First-principles data

## Si₀.₅Ge₀.₅(100)-(2×1) with one H on each dimer atom versus amorphous SiO₂ with 4.1 OH per nm², initial uptake of tetrakis(ethylmethylamido)hafnium with no inhibitor, precursor at 10 Pa
transition-state theory on ωB97M-V//r2SCAN+rVV10 (no better than guessing on published processes) results
remark: r2SCAN+rVV10 missed its lab check on sticking probabilities; first steps on ideal surfaces, not a film's selectivity; one patch of a glass that a learned potential made; the slab has a lower form; this approach missed its lab check on selectivity; uptake on SiO2 may be too high
log10 of the uptake rate on H-terminated SiGe over that on SiO₂ at 150 °C: -2.3
log10 of the uptake rate on H-terminated SiGe over that on SiO₂ at 250 °C: -3.1
log10 of the uptake rate on H-terminated SiGe over that on SiO₂ at 350 °C: -3.6